First-principles data

Formula & Case & Functional & Result \\
\hline
wurtzite AlN doped with 4.17% Er on the cation sites & stress-free, Al46Er2N48 SQS supercell, one configuration & r²SCAN+rVV10 & longitudinal acoustic velocity along c (open circuit) 10.27 km/s \\
neutral Zn atom interacting with a neutral Os atom in vacuum & unrestricted formalism, lowest electronic state obtained & scalar-relativistic r²SCAN & expectation value of S² at a separation of 0.8 Å 0.00; expectation value of S² at a separation of 0.9 Å 0.00; expectation value of S² at a separation of 1 Å 0.00; expectation value of S² at a separation of 1.1 Å 0.00; expectation value of S² at a separation of 1.2 Å 0.00; expectation value of S² at a separation of 1.3 Å 0.00 \\